With r²SCAN, we obtain for Pb_Ba in rhombohedral BaO3Ti a Bader charge of the Pb atom (defect charge +2) of 1.90 e and a Bader charge of the Pb atom (defect charge 0) of 1.43 e.

With r2SCAN+rVV10, we obtain for a top Pb atom (originally bonded to 7 F) carrying 1 py (py = pyridine) on β-PbF2 (111) surface (1.35 nm² slab cell) a Bader charge of the Pb atom of 1.59 e, a total Bader charge of the ligands of 0.06 e, an outward displacement of the Pb atom of 0.03 Å, a length of the Pb atom's shortest bond to the surface of 2.46 Å and a number of the Pb atom's remaining bonds to the surface of 4.

With r²SCAN, we obtain for Pb on Zr's site in HfZrO4 [P21] (an ordered alloy) a Bader charge of the Pb atom (defect charge 0) of 2.22 e and a Bader charge of the Pb atom (defect charge -2) of 1.43 e.